Compound	Space group	Case	Theory	Result
LaAlO3 (lanthanum aluminum oxide)	Imma	at the lattice parameters of LaVO3	PBEsol	shear modulus (VRH average) 89.25 GPa; aggregate Young's modulus Y (VRH) 222.9 GPa; ν (Hill average) 0.249; longitudinal acoustic velocity (polycrystalline average) 6.570 km s⁻¹; aggregate shear-wave velocity VS 3.799 km s⁻¹
Co-Au-Sn compound Co2AuSn	P4/mmm	-	MACE-MPA-0 (machine-learned potential)	shear modulus (VRH average) 45.17 GPa; aggregate Young's modulus Y (VRH) 121.6 GPa; elastic stiffness coefficient c11 209.9 GPa; elastic stiffness coefficient c12 85.95 GPa; elastic stiffness coefficient c13 120.8 GPa; elastic stiffness coefficient c33 132.1 GPa
cristobalite-type PNO	I212121	-	SevenNet-l3i5 (machine-learned potential)	shear modulus (VRH average) 51.73 GPa; aggregate Young's modulus Y (VRH) 114.2 GPa; ν (Hill average) 0.104; longitudinal acoustic velocity (polycrystalline average) 6.695 km s⁻¹; aggregate shear-wave velocity VS 4.451 km s⁻¹; Debye temperature ΘD from the average sound velocity 617.5 K
Co2Cu3Pt3	Pm	-	PET-OMat-S (machine-learned potential)	shear modulus (VRH average) 63.18 GPa; aggregate Young's modulus Y (VRH) 170.2 GPa; ν (Hill average) 0.347; longitudinal acoustic velocity (polycrystalline average) 4.375 km s⁻¹; aggregate shear-wave velocity VS 2.120 km s⁻¹; Debye temperature ΘD from the average sound velocity 300.1 K